Calculated properties

r2SCAN+SOC predicts that holes in half-Heusler TaCoSn (remark: The undoped crystal's own electrons and holes change the coefficient by 10 μV/K or more up to 10¹⁸ per cm³ at 900 K, and the second set's often at heavier doping and lower temperature too. Those values hang on the gap, and on giving electrons and holes the same relaxation time. HSE06 gives these bands a gap of 1.44 eV) has a Seebeck coefficient at 600 K and a carrier concentration of 1e+18 cm⁻³ of 826 uV/K, a Seebeck coefficient at 600 K and a carrier concentration of 1e+19 cm⁻³ of 628 uV/K, a Seebeck coefficient at 600 K and a carrier concentration of 1e+20 cm⁻³ of 430 uV/K and a Seebeck coefficient at 600 K and a carrier concentration of 1e+21 cm⁻³ of 240 uV/K.

DFT (r2SCAN) gives EuZn2As2 (P-3m1) a mean on-site interatomic force constant (IFC) for Eu of 78 N/m, a mean on-site interatomic force constant (IFC) for Zn of 71 N/m and a mean on-site interatomic force constant (IFC) for As of 122 N/m.

r2SCAN+SOC predicts that In2Te2Se (No. 109) has a ratio of electrical conductivity to relaxation time at 900 K without doping of 0.0012 ×10¹⁸ per Ω m s.

DFT (r2SCAN) predicts that ordered SiSe0.5S1.5 (No. 8) has a (∂Eg/∂T)_V at 300 K of -0.48 meV/K, a constant-volume zero-point band-gap renormalisation of -160 meV and an explicit electron-phonon contribution to the Eg shift at 300 K (zero-point plus thermal) of -251 meV.

r2SCAN+rVV10 predicts that BaSb2O4 (C2/m) has a centroid of the Ba-projected phonon DOS of 103 cm⁻¹, a centroid of the Sb-projected phonon DOS of 158 cm⁻¹ and a centroid of the O-projected phonon DOS of 387 cm⁻¹.

DFT (r2SCAN) predicts that LaAg3S3 (No. 148) has a mean on-site interatomic force constant (IFC) for Ag of 36 N/m, a mean on-site interatomic force constant (IFC) for La of 113 N/m and a mean on-site interatomic force constant (IFC) for S of 93 N/m.

DFT (r2SCAN) predicts that Ag3Mg2SbO6 (No. 151) has an ion-clamped dielectric constant of 4.93, an ionic dielectric constant of 3.46, a RI of 2.22, a birefringence of 0.052, a R (below Eg) of 0.144 and an electronic polarizability of 21.0 Å³ per formula unit.

DFT (r2SCAN) predicts that ordered In0.5Al0.5N (No. 33) (remark: signs depend on the cell's orientation) has a piezo constant e15 of -0.44 C/m², a piezo constant e24 of -0.40 C/m², a piezo constant e31 of -0.60 C/m², a piezo constant e32 of -0.61 C/m² and a piezo constant e33 of 1.20 C/m².

r2SCAN+rVV10 gives RbEuI3 (No. 63) (300 K) an a-axis lattice thermal conductivity of 0.56 W m⁻¹ K⁻¹, a phonon thermal conductivity along b of 0.29 W m⁻¹ K⁻¹ and a κL along c of 0.60 W m⁻¹ K⁻¹.

DFT-PBEsol predicts that CoGaGe (No. 129) has a plasma frequency per spin channel of 2.8 eV, a per-spin electronic density of states D(EF) of 0.18 per eV per atom, an electron–phonon coupling constant λ for each spin channel of 0.34 and a transport electron-phonon coupling constant for each spin channel of 0.35.

r2SCAN+U gives low-temperature tetragonal (LTT) Nd2NiO4 (300 K) a median phonon mean free path for heat conduction of 15 nm, a κ-weighted median phonon speed of 2.8 km/s and a τ_median of heat-conducting phonons of 5.2 ps.

DFT (r2SCAN) predicts that Na3B3O5(OH)2 (No. 62) has a centroid of the Na-projected phonon DOS of 200 cm⁻¹, a centroid of the H-projected phonon DOS of 1746 cm⁻¹, a centroid of the B-projected phonon DOS of 893 cm⁻¹ and a centroid of the O-projected phonon DOS of 515 cm⁻¹.

DFT (r2SCAN) predicts that Ba4In6O13 (Iba2) has a slope of ω(P) for the highest-energy phonon of 10.4 cm-1/GPa, a Gruneisen parameter of the highest phonon mode of 1.63, a γ_min for phonon modes with ω ≥ 50 cm-1 of 0.2 and a volumetric elastic modulus of 114 GPa.

DFT (r2SCAN) gives Ca2CdP2 (Cmc21) a Raman shift Δν̃ of the most intense peak of 286 cm⁻¹, a strongest Raman peak area as % of total spectral area of 17, a Raman efficiency (strongest line) of 450 ×10⁻⁹ per cm per sr, a total Raman scattering efficiency S of 2600 ×10⁻⁹ per cm per sr and an average ion-clamped dielectric constant of 8.31.

r2SCAN+U and HSE06 gives CaVSi2O7 (C2) a C44 of 86.5 GPa, a C55 of 103 GPa, a C66 of 72.0 GPa, a C15 of -8.1 GPa, a C25 of 34.8 GPa and a C35 of 13.8 GPa.

r2SCAN+rVV10 predicts that Ga4GeSb2Te (No. 121) has a root-mean-square displacement of Ga along one axis at 0 K of 0.046 Å, a root-mean-square displacement of Ge along one axis at 0 K of 0.043 Å, a root-mean-square displacement of Sb along one axis at 0 K of 0.038 Å and a root-mean-square displacement of Te along one axis at 0 K of 0.038 Å.